DFT results

[r²SCAN] VTiSb4 in #124: magnetic moment = 0.00 μB per atom
[HSE06] Cs2Li2SeS in P21/m: magnetic moment = 0.00 μB per atom
[r²SCAN+D4] AlLaN2 in #122: magnetic moment = 0.00 μB per atom
[r²SCAN] Ta2La4O11 in #86: magnetic moment = 0.00 μB per atom